Compound	Case	Functional	mag. moment on the Mo (atomic spheres, 137.81 fs) [Bohr magnetons]	mag. moment on the Mo (atomic spheres, 177.04 fs) [Bohr magnetons]	mag. moment on the Mo (atomic spheres, 229.35 fs) [Bohr magnetons]
initially clean Mo(110) with 3.6 F atoms added per nm²	recoil ejection of Mo from the surface, Mo kicked along the outward surface normal with 8.331 eV, bonded by 10 Mo-Mo and 1 Mo-F bonds, 1.43 Å beneath the topmost atom, 0.84 nm² supercell, T = 0 K, single trajectory	r²SCAN molecular dynamics	4.44	4.51	4.55